{"formula": "trigonal ReWSe3Te", "sg": "#156", "xc": "rev-vdW-DF2", "remark": "without LO-TO splitting", "highest phonon wavenumber at q = 0 (without LO–TO splitting) [cm^-1]": 292}
{"formula": "zinc-blende AlP", "sg": "F-43m", "case": "-1.2% biaxial strain in the (110) plane", "xc": "DFT-PBE", "remark": "without LO-TO splitting", "highest phonon wavenumber at q = 0 (without LO–TO splitting) [cm^-1]": 439, "experiment": "unstrained AlP (zincblende, F-43m): zone-centre TO phonon 439.4 cm⁻¹ (single crystal)"}
{"formula": "tetragonal Zr2PbSrO6", "sg": "#121", "xc": "MACE-MPA-0 (machine-learned potential)", "remark": "without LO-TO splitting", "highest phonon wavenumber at q = 0 (without LO–TO splitting) [cm^-1]": 758}
{"formula": "cubic SrZrO3 (strontium zirconate)", "sg": "#221", "case": "at 5 GPa", "xc": "DFT-r2SCAN", "remark": "without LO-TO splitting", "highest phonon wavenumber at q = 0 (without LO–TO splitting) [cm^-1]": 605}
{"formula": "tetragonal ordered Cd0.5Zn0.5S", "sg": "#115", "case": "+2% uniaxial strain along [110], other dimensions held", "xc": "DFT (LDA)", "remark": "without LO-TO splitting", "highest phonon wavenumber at q = 0 (without LO–TO splitting) [cm^-1]": 308}
{"formula": "cubic CoAl (cobalt aluminide)", "sg": "#221", "case": "on the lattice of CoSi", "xc": "DFT (LDA)", "remark": "without LO-TO splitting", "highest phonon wavenumber at q = 0 (without LO–TO splitting) [cm^-1]": 390}
{"formula": "trigonal Zn2MgSeTe2", "sg": "#156", "xc": "revPBE+D3", "remark": "without LO-TO splitting", "highest phonon wavenumber at q = 0 (without LO–TO splitting) [cm^-1]": 325}
{"formula": "rhombohedral SnPbBi2O6", "sg": "#148", "xc": "SevenNet-l3i5 (machine-learned potential)", "remark": "without LO-TO splitting", "highest phonon wavenumber at q = 0 (without LO–TO splitting) [cm^-1]": 542}